HSE gives WCuSe₂ (P6₃mc, hexagonal) a calculated E_gap of 0.0 eV. HSE predicts that Lu10CuAu (I4/mmm) (+1.2% uniaxial strain along [001]) has an atomic volume of 28 A^3/atom. HSE12s predicts that NbVN₂ (Imm2, orthorhombic) (+2.4% axial strain along [001] at fixed cross-section) has a calculated E_gap of 0.0 eV. GGA-PBEsol gives Ti4Ta4CrMo (P-1) a calculated E_gap of 0.0 eV. vdW-DF3-opt2 gives RbZnAs (P-6m2) (remark: without LO-TO splitting) a highest phonon wavenumber at q = 0 (without LO–TO splitting) of 229 1/cm. LDA gives ScZr₃O (Pm3̄m, cubic) an atomic volume of 18 A^3/atom. GGA-PBEsol predicts that Ge6S2Te3Se (Cm) has a formation energy of -0.2 eV atom⁻¹. GGA-PBEsol predicts that Ti₂NbRh₃ (P4/mmm, tetragonal) has a mean density of states in a window of roughly ±0.2 eV centred on E_F of 0.995 states/eV per atom, an isotropic shear modulus μ (Hill approximation) of 67.41 GPa, a VRH-averaged elastic modulus E of 183.6 GPa, a C11 of 332.1 GPa, a C12 of 125.3 GPa and a C13 of 198.1 GPa.